Ni at the Σ17 (530)[001] symmetric tilt grain boundary in bcc Mo (one solute atom per 0.87 nm²) was studied in RPBE (remark: the same calculation in r2SCAN missed its lab check), where its impurity segregation energy from substitutional solution in bulk molybdenum, energetically most favourable site (negative if bound) equals -1.11 eV.